DFT results

| Crystal | Space group | System | Functional | Remark | Result |
|---|---|---|---|---|---|
| C on O's site near the interface of amorphous Al2O3 on β-Ga2O3(-201) | - | 3.4 Å inside β-phase Ga2O3 from interface #1 | HISS | one site in one model; the same calculation in HSE06 missed its lab check | transition level above valence band of β-Ga2O3 (+2/+1) 3.54 eV; transition level above valence band of β-Ga2O3 (+1/-1) 3.67 eV; transition level above valence band of β-Ga2O3 (-1/-2) 4.99 eV |
| a shorted capacitor of wurtzite Al0.67Sc0.33N (0001) between Mo(110) electrodes | - | 8 cation planes thick, ordered alloy with zigzag chains of the rarer cation, bcc Mo strained to fit the film, single domain, with 1/3 O added for each outermost cation at its top interface | r2SCAN+rVV10 | not checked against measurements; an interface reacted; such voltages were far off in lab checks, mostly with the wrong sign | built-in voltage (top electron barrier minus bottom, at zero displacement field) 0.14 V |
| hydroxylated wurtzite ZnO(0001) facet with bridging OH groups at a density of 5.6 per square nanometre | - | reaction O-H* + SiCl4 → O-SiCl3* + HCl (first ligand exchange), 1.08 nm² supercell | HSE06-D3(BJ)//r2SCAN+rVV10 | r2SCAN+rVV10 missed its lab check on barriers; the polar slab has an unscreened field; the products lie above the transition state; the saddle covers only part of the step | activation barrier (from the adsorbed state) 0.50 eV; transition-state energy (relative to the separated reactants) -1.52 eV |
| amorphous gallium zinc oxide with an atomic Ga:Zn ratio of 1:5 | - | Zn atom (neighbours O at 2.00, 2.01, 2.02 and 2.16 Å; H at 1.77 Å; nearest metal Zn at 2.92 Å; 1.77 Å from the defect) at interstitial H (charge -1; as H on metal; nearest metals Zn at 1.8 Å, Zn at 1.8 Å, Zn at 2.6 Å, Zn at 2.8 Å and Zn at 2.8 Å) | LAK ΔSCF on r2SCAN geometries | not checked against measurements; a learned potential made the glass; usually not the lowest form at this charge; without the cell's charged background, about 0.2 eV higher per unit of positive charge | core-level Zn 2p binding-energy shift (relative to its element's mean in the defect-free film) -0.46 eV |
| Al(CH3)Cl* → AlCl* + CH3* on Al-terminated Ni2Al3(10-11) | - | - | rev-vdW-DF2 | this method puts whole depositions too far uphill | reaction energy (each species adsorbed separately) -0.35 eV |
| alpha-Al2O3 | R-3c | C on O's site next to Zr on Al's site, charge 0, spin 1/2, about C1 symmetry, nucleus: O with 4 Al at 1.85 to 2.01 Å, 2.66 Å from the atom with the most spin | r2SCAN on HSE06 geometries | in a test radical the isotropic part was over 25% off the all-electron value | isotropic ¹⁷O hyperfine coupling a -16.7 MHz; axial ¹⁷O hyperfine coupling b (A∥ = a + 2b) -6.19 MHz |
| MoSe2 5-layer with stacking sequence AbA/BcB/CaC/BcB/CaC | - | atomic planes listed from the bottom, A/B/C for anions and a/b/c for cations | rev-vdW-DF2 | not checked against measurements; sensitive to the choice of valence shells | interlayer binding energy (per interface) 22.60 meV/Å² |
| Si0.5Ge0.5(100) surface with OH bound to the Si atom and H to the Ge atom of each dimer, on alternating sides of the row | - | N atom (bonded to 2 C and Hf; one of 3 alike) of intact adsorbed Hf(NMe2)4, surface coverage 0.82 nm⁻² | r2SCAN+rVV10 | one random arrangement of the alloy; at best metastable, as a reacted form is lower | shortest bond length N-C 1.44 Å; longest bond length N-C 1.45 Å; bond length N-Hf 2.03 Å; height above the adsorbate-free surface's top heavy atom 3.0 Å |
| amorphous In-Ga-Zn oxide (In:Ga:Zn = 2:3:1) | - | O atom (bonded to 1 In and 2 Ga; 3.93 Å from the defect) at an O vacancy holding two H (charge 0; as two H on metals; the missing O was bonded to 1 In and 2 Ga; nearest metals Ga at 2.0 Å, In at 2.1 Å, Ga at 2.5 Å, In at 3.0 Å and Ga at 3.4 Å) | DFT (r2SCAN) | such values missed their lab check; a learned potential made the glass | quadrupole coupling C_Q of ¹⁷O 5.24 MHz; field-gradient asymmetry η 0.44 |
| gas-phase ion-pair formation e⁻ + P(NMe2)2 → P(NMe2)⁻ + NMe2⁺ (rearranged) + e⁻ | - | - | ωB97M-V//ωB97X-D3(BJ) | not checked against measurements | thermochemical threshold energy at 0 K 7.91 eV |
| amorphous In-Ga-Zn-O (In:Ga:Zn = 3:1:2) | - | hydroxyl's O at an O vacancy holding two H (charge +2) | HSE06 on r2SCAN geometries | such values missed their lab check; a learned potential made the glass; some sites include a lasting rearrangement of the glass | size of the quadrupole coupling C_Q of ¹⁷O (mean over 7 sites) 5.21 MHz; size of the quadrupole coupling C_Q of ¹⁷O (lowest of 7 sites) 3.06 MHz; size of the quadrupole coupling C_Q of ¹⁷O (highest of 7 sites) 6.57 MHz; scatter (1σ) of the size of the quadrupole coupling C_Q of ¹⁷O (over 7 sites) 1.26 MHz |
| Si3N4/Si(001) stack | - | N atom (bonded to 3 Si at 1.72 to 1.94 Å; 2.5 Å from the defect's centre; 0.8 Å into the amorphous Si3N4 from the interface) at interstitial H (charge -1; 1.0 Å into the Si from the interface) in a stack | r2SCAN ΔSCF on HSE06 geometries | atoms' shifts narrowly missed their lab check; one small model of the interface | core-level N 1s binding-energy shift (relative to the mean line inside the amorphous Si3N4 without the defect) -1.42 eV |